{"formula": "disilicon hexaiodide", "sg": "No. 148", "xc": "rev-vdW-DF2", "magnetic moment [μB/atom]": 0.00}
{"formula": "Zn2P2S6", "sg": "P-1", "xc": "r²SCAN", "magnetic moment [μB/atom]": 0.00}